First-principles data

| Crystal | Symmetry | Case | Method | Density-of-states mass of the holes in HSE06 [mₑ] |
|---|---|---|---|---|
| PbCd2S3 | Pmn2_1 | carriers: holes | HSE06 with spin-orbit coupling where it matters, at 300 K | 3.76 |